Computed values

compound; symmetry; case; theory; remark; result
ordered Hf₀.₈Ti₀.₂N; I4/m; (110) facet, 14.9 Å film; MS-B86bl; -; near-Fermi-level density of states (DOS, window half-width ≈ 0.2 eV) 0.400 states/eV per atom
ordered CaIrGa₀.₅Al₀.₅; C2/c; (001) facet, 8.3 Å film; BLYP; -; near-Fermi-level density of states (DOS, window half-width ≈ 0.2 eV) 0.530 states/eV per atom
YPd₂Au₈; C2/m; (100) facet, 21.6 Å film; r²SCAN; -; near-Fermi-level density of states (DOS, window half-width ≈ 0.2 eV) 0.361 states/eV per atom
RuCo3; P-6m2; (11-20) surface, 3.8 Å film; HISS; -; "near-Fermi-level density of states (DOS, window half-width ≈ 0.2 eV) 0.180 states/eV per atom; degree of spin polarisation around EF 38.09 %; largest on-site spin moment 2.348 μ_B"
Zr₂Se; P6₃/mmc; (112̄0) facet, 5.2 Å film; r²SCAN; -; near-Fermi-level density of states (DOS, window half-width ≈ 0.2 eV) 1.118 states/eV per atom
Sc₅Sb₄S; I4/mmm; (001) facet, 14.2 Å film; HSE03; -; near-Fermi-level density of states (DOS, window half-width ≈ 0.2 eV) 0.203 states/eV per atom
UOS (uranium oxysulphide); P4/nmm; (100) facet, 5.6 Å film; PBEsol; doubtful; "near-Fermi-level density of states (DOS, window half-width ≈ 0.2 eV) 1.976 states/eV per atom; degree of spin polarisation around EF 94.52 %"
MnRh₂Ga; Fm3̄m; -; HISS; -; "near-Fermi-level density of states (DOS, window half-width ≈ 0.2 eV) 0.193 states/eV per atom; degree of spin polarisation around EF -25.16 %; largest on-site spin moment 4.277 μ_B"
L21 Co₂MnGa; -; (110) facet, 8.0 Å film; PBEsol; -; "near-Fermi-level density of states (DOS, window half-width ≈ 0.2 eV) 0.996 states/eV per atom; degree of spin polarisation around EF 23.54 %; largest on-site spin moment 3.138 μ_B"
Ta2NbIn2Se6; R32; (10-11) surface, 10.1 Å film; r²SCAN; -; near-Fermi-level density of states (DOS, window half-width ≈ 0.2 eV) 0.352 states/eV per atom
NiIn₆Bi₂; P6̄2m; (101̄0) facet, 6.9 Å film; r²SCAN+rVV10; doubtful; near-Fermi-level density of states (DOS, window half-width ≈ 0.2 eV) 0.418 states/eV per atom
LaRuZn; -; (10-10) film, about 12 Å thick (on the ordered crystal's own axes), with Nd for the outermost La; PBEsol; -; "near-Fermi-level density of states (DOS, window half-width ≈ 0.2 eV) 0.981 states/eV per atom; degree of spin polarisation around EF 44.38 %; largest on-site spin moment 2.993 μ_B"
BiAs3; R-3m; -; WC; -; near-Fermi-level density of states (DOS, window half-width ≈ 0.2 eV) 0.161 states/eV per atom
Rh₂Ni₃; Immm; -; r²SCAN+rVV10; -; "near-Fermi-level density of states (DOS, window half-width ≈ 0.2 eV) 0.961 states/eV per atom; degree of spin polarisation around EF -62.06 %; largest on-site spin moment 0.944 μ_B"
WCr₃; -; (110) film, about 8 Å thick, with Mo for the outermost Cr; LDA; -; near-Fermi-level density of states (DOS, window half-width ≈ 0.2 eV) 0.996 states/eV per atom
ScFeSi; P4/nmm; -; r²SCAN; -; "near-Fermi-level density of states (DOS, window half-width ≈ 0.2 eV) 0.701 states/eV per atom; G_VRH 71.23 GPa; isotropic Young's modulus in the Voigt–Reuss–Hill (VRH) scheme 179.6 GPa; stiffness matrix element C11 255.7 GPa; stiffness matrix element C12 82.53 GPa; stiffness matrix element C13 69.70 GPa"